Calculated properties

1. orthorhombic Cu3Si (tricopper silicide) (Cmmm, orthorhombic): r²SCAN+SOC density of electronic states g(E) within roughly 0.2 eV on either side of the Fermi level 0.253 states/eV per atom, average Fermi velocity 9.735 10⁵ m/s
2. monoclinic intermetallic IrAgCu3 (Cm, monoclinic): PET-OMat-S (machine-learned potential) volume 14 A^3/atom